DFT results

BaSb2O6 in P4/mmm, tetragonal (-1% (001) biaxial strain) was studied in AM05, where its N(E) within ~0.2 eV of EF equals 0.234 states/eV per atom.
Within HSE06, Ca2MgN2 in C2/m, monoclinic is found to have a distance from calcium to the closest atom in its first coordination shell of 2.324 Å and a largest Ca–ligand distance in the first coordination shell of 3.029 Å.
Within r2SCAN, ZrCu2SiGe in Cmcm, orthorhombic is found to have an average bond length from Ge to its 5 closest atoms of 2.387 Å.
Within HSE06, Ni2B in I4/mcm (at 1.5 GPa) is found to have a N(E) within ~0.2 eV of EF of 0.372 states/eV per atom.